{"formula": "C16H22N2", "sg": "P-1", "xc": "r2SCAN+rVV10", "effective mass of holes at 7° to the b-axis [m0]": 4.0, "hole effective mass mh* at 19° from [100] [m0]": 12, "hole mass 9° off the ab-plane normal [m0]": 26}
{"formula": "potassium sodium manganese bromide (KNa2MnBr6)", "sg": "P1", "xc": "r2SCAN+U+rVV10", "hole mass along an axis tilted 18° from [1−11] [m0]": 6.3, "hole mass along an axis tilted 14° from [1−1−1] [m0]": 21, "hole mass along an axis tilted 20° from [11−1] [m0]": 30}
{"formula": "cesium zinc aluminum arsenide (CsZnAlAs2)", "sg": "Cmme", "xc": "r2SCAN+rVV10", "a-axis hole effective mass [m0]": 0.32, "hole mass parallel to the c-axis [m0]": 2.2, "b-axis hole effective mass [m0]": 3.8}
{"formula": "Sr3LaFe2Ta2O12", "sg": "P1", "xc": "r2SCAN+U", "hole mass along an axis tilted 6° from [111] [m0]": 7.3, "hole mass along an axis tilted 16° from [10−1] [m0]": 46}